pseudobrookite Sc$_{2}$TiO$_{5}$; r2SCAN meta-GGA; mass per unit volume 3.62 g/cc; energy relative to competing phases 8 meV/atom; E$_{coh}$ per atom 7.01 eV/atom
Ba$_{15}$PbHf$_{16}$O$_{48}$ in Cm; DFT (PBEsol); mass per unit volume 8.52 g/cc; energy relative to competing phases 2 meV/atom
Tb$_{4}$PTe$_{3}$ in Cmmm; r2SCAN meta-GGA; mass per unit volume 7.81 g/cc; energy relative to competing phases 13 meV/atom; DOS(E$_{F}$) 0.39 per eV per atom
Tl$_{2}$CrO$_{4}$ (dithallium chromate) in Pnma; r²SCAN+rVV10; mass per unit volume 7.23 g/cc; energy relative to competing phases -97 meV/atom; E$_{coh}$ per atom 4.39 eV/atom [measured: density 6.94 g/cm³]